## ordered Mg0.4Cd0.6Te0.2S0.8 in I-4m2, no. 119
an optimally tuned hybrid (PBE-based, with a spin-orbit correction) results
theoretical direct–fundamental bandgap difference (optimally tuned hybrid functional): 0.00 eV